Mg5Zn3Se6Te2 (space group P1), P1 order with 50% unlike pairs / revPBE (remark: doubtful: it includes the strain energy of another functional's geometry) / relative energy vs. the P1 ordering with 58% heteroatomic pairs 11.28 meV atom⁻¹